DFT results

We ran optB88-vdW//rev-vdW-DF2 on the Ta(NH3)Br2*-to-Ta(HBr)(NH2)Br* step on an ε-TaN(10-11) slab terminated by N atoms (remark: the same calculation in rev-vdW-DF2 missed its lab check; a lower path, on which other bonds change too, may exist; the barrier may be too low, as DFT didn't follow the whole path) and found that its activation barrier from the adsorbed reactant is 2.07 eV.
When Sc-substituted wurtzite AlN (33.3% of all cation sites) with substitution limited to every second c-plane cation layer (no applied stress, Al32Sc16N48 supercell, polarization reversed uniformly by way of the layered hexagonal phase) is calculated with GGA-PBEsol, the spontaneous polarization (half the charge switched along c) is 113.2 μC/cm².
We ran RPBE//rev-vdW-DF2 on (CH3)3CN on O/Mo(110) at an O precoverage of 10.7 atoms/nm² (slab area 1.12 × 10⁻¹⁴ cm² per cell) (remark: the same calculation in rev-vdW-DF2 missed its lab check on clean surfaces; the layer has a lower arrangement that the search missed) and found that its formation energy (against CH4(g), NH3(g) and H2(g)) is 2.83 eV and its change in adsorption energy from the clean surface (positive if weaker) is 0.32 eV.
We ran rev-vdW-DF2 on a (110) slab of Al3Zr (I4/mmm) (outer planes as cut: Al2Zr2/Al4/Al2Zr2/Al4 at depths of 0.0/1.4/2.8/4.3 Å, axes: 4.0 × 4.0 × 17.3 Å) (remark: not checked against measurements) and found that its work function is 4.08 eV. Measurements on Al3Zr (phase not stated) find a work function of 3.31 eV (1400 K, approximate).
We ran B2GP-PLYP-D3(BJ)//ωB97X-D3(BJ) on the gas-phase dissociative electron attachment e⁻ + TaF4(OiPr) → TaF4 + OiPr⁻ (remark: not checked against measurements) and found that its thermochemical threshold energy at 0 K is 3.14 eV.
We ran r²SCAN-D4//ωB97X-D3(BJ) on the gas-phase dissociative electron attachment e⁻ + TaCl2(OEt) → TaCl2 + OEt⁻ (remark: not checked against measurements; a ground state's spin is unsure) and found that its thermochemical threshold energy at 0 K is 3.43 eV.
When dissociative ionization of gaseous Rh(CO)(NO) to Rh(CO)⁺ + NO + 2e⁻ by electron impact is calculated with ωB97M-V//ωB97X-D3(BJ) (remark: not checked against measurements; unsure, as CCSD(T) disagrees), the thermochemical threshold energy at 0 K is 9.44 eV.
We ran r²SCAN+rVV10 on atomic N adsorbed on fluorinated bixbyite Y2O3(111), with 3.1 bridging F per nm² (adsorbate loading of 0.52 per nm²) (remark: a bond of the surface opens) and found that its net Bader charge on the adsorbate is -0.71 e, its vacuum level shift on adsorption is 0.12 eV and its magnitude of the adsorbate's Hirshfeld spin moment is 0.54 μB.
When an O atom (bonded to 1 In and 2 Ga; 3.58 Å from the defect) at interstitial H (charge +1; as a hydroxyl; nearest metals Ga at 2.4 Å, Ga at 2.5 Å, Ga at 2.8 Å, Ga at 2.8 Å and In at 3.2 Å) in amorphous mixed oxide of indium, gallium and zinc in the atomic proportions 2:3:1 is calculated with LAK on r²SCAN geometries (remark: such values missed their lab check; a learned potential made the glass), the quadrupole coupling C_Q of ¹⁷O is 6.00 MHz.
We ran r²SCAN-D4//ωB97X-D3(BJ) on the gas-phase dissociative ionization e⁻ + La(vinyl)Cl2 → La(vinyl)Cl⁺ + Cl + 2 e⁻ (remark: not checked against measurements) and found that its thermochemical threshold energy at 0 K is 10.68 eV.
We ran rev-vdW-DF2 on HF adsorbed on CsCl-type RuSi(110) with Ru/Si termination and found that its F-H bond length within the adsorbate is 0.95 Å.
When the Na interstitial in ordered In0.125Al0.875N (Cm) (alloy with ordered site occupancies) is calculated with r²SCAN, the Bader charge of the Na atom (defect charge +1) is 0.78 e.